First-principles data

δ-Ni2Si was studied in optB88-vdW//rev-vdW-DF2 (remark: not checked against measurements), where its ΔfG at T = 200 °C within the harmonic approximation equals -0.474 eV per atom, its ΔfG at T = 300 °C within the harmonic approximation equals -0.476 eV per atom and its ΔfG at T = 400 °C within the harmonic approximation equals -0.477 eV per atom.